Simulation summary

| formula | method | remark | result |
|---|---|---|---|
| InGaP (In content 62.5%)/SiGe (Ge content 96.875%) grown on GaAs(110) | HSE06 + SOC | - | hole barrier from the first layer into the second -0.907 eV; calculated first layer's gap 1.761 eV; calculated second layer's gap 0.720 eV |
| Ta3AlC2(0001) (P6_3/mmc)/SrAgP(10-10) (P6_3/mmc) stack | r²SCAN+rVV10 | this method failed a lab check: work of separation | work of separation 2.37 J/m² |